Computed values

- ScAgAu (I4mm): RPA@PBEsol (remark: doubtful: it includes the strain energy of another functional's geometry) formation energy per atom -0.62 eV/atom
- Ag2CdSiS3Te (Cm): PET-MAD-S 1.6 (machine-learned potential) formation energy per atom -0.48 eV/atom
- Ag₃GaIn₂O₆ (C2/m, No. 12): hybrid DFT (HSE06) formation energy per atom -1.13 eV/atom
- FH₂RbSr (P4/mmm, No. 123): DFT (LDA) formation energy per atom -1.48 eV/atom
- AlB₂InPSb₃ (Pmm2, No. 25): DFT (r2SCAN) formation energy per atom 0.19 eV/atom
- 2H delafossite CuGaO₂: SevenNet-l3i5 (machine-learned potential) formation energy per atom -1.33 eV/atom
- CaO₆SeSi (P312, No. 149): DFT (r2SCAN) formation energy per atom -2.09 eV/atom
- Co₃Cu₂Ge (Cmmm, No. 65): MACE-MPA-0 (machine-learned potential) formation energy per atom 0.05 eV/atom